DFT results

* YAG garnet, substitutional Zr on the Y site (ZrY): r²SCAN distance from the Zr atom to its nearest neighbour, O (charge +1) 2.18 Å, displacement of the Zr atom from the lattice site (charge +1) 0.02 Å, distance from the Zr atom to its nearest neighbour, O (charge 0) 2.27 Å, displacement of the Zr atom from the lattice site (charge 0) 0.00 Å, distance from the Zr atom to its nearest neighbour, O (charge -1) 2.30 Å, displacement of the Zr atom from the lattice site (charge -1) 0.03 Å
* tetragonal perovskite lead titanate, substitutional Zr on the Pb site (ZrPb): DD-RSH-CAM distance from the Zr atom to its nearest neighbour, O (charge +2) 2.13 Å, displacement of the Zr atom from the lattice site (charge +2) 0.27 Å, distance from the Zr atom to its nearest neighbour, O (charge +1) 2.17 Å, displacement of the Zr atom from the lattice site (charge +1) 0.26 Å